Cr4Si4O13 (space group P-1) by HSE06 hybrid DFT -> computed minimum direct band gap 2.75 eV
orthorhombic tin tungstate by GW (G₀W₀@r2SCAN) -> computed minimum direct band gap 2.63 eV, Z factor at the valence band edge 0.77, quasi-particle pole strength at the conduction band bottom 0.77, computed band gap with SOC 2.52 eV, computed Eg^dir (with SOC) 2.54 eV [lab value: band gap = 1.7 eV (α (orthorhombic), indirect, approximate); SnWO4 (β (cubic), P213): band gap = 2.7 eV (direct, approximate)]
rubidium thallium uranium chloride (RbTl2UCl8) (space group P2/m) by HSE06 hybrid DFT -> computed minimum direct band gap 1.99 eV
C12H8CoN4O2 (space group P21/c) by r2SCAN+rVV10 -> computed minimum direct band gap 1.38 eV
RbKTeSe4 (space group Cm) by r2SCAN+rVV10 -> computed minimum direct band gap 1.24 eV, computed band gap with SOC 1.03 eV
BaSrBiInO6 (space group F-43m) by r2SCAN meta-GGA -> computed minimum direct band gap 0.29 eV, computed band gap with SOC 0.32 eV
C8H11Cl2NPtSe (space group P-1) by HSE06 hybrid DFT -> computed minimum direct band gap 3.83 eV, computed band gap with SOC 3.69 eV, computed Eg^dir (with SOC) 3.71 eV
LiSn(NH2)3 (space group P21/c) by HSE06 hybrid DFT -> computed minimum direct band gap 3.79 eV, computed band gap with SOC 3.72 eV, computed Eg^dir (with SOC) 3.78 eV
tin selenide (SnSe5) (space group C2/m) by GW (G₀W₀@r2SCAN) -> computed minimum direct band gap 1.35 eV, Z factor at the valence band edge 0.74, quasi-particle pole strength at the conduction band bottom 0.77, computed band gap with SOC 0.80 eV, computed Eg^dir (with SOC) 1.35 eV
HgGa2Te2S2 (space group C2) by HSE06 hybrid DFT -> computed minimum direct band gap 1.60 eV, computed band gap with SOC 1.45 eV, computed Eg^dir (with SOC) 1.49 eV
C18H17IO3 (space group P21) by HSE06 hybrid DFT -> computed minimum direct band gap 2.76 eV, computed band gap with SOC 2.72 eV, computed Eg^dir (with SOC) 2.75 eV
CoRhF6 (space group C2) by HSE06 hybrid DFT -> computed minimum direct band gap 1.12 eV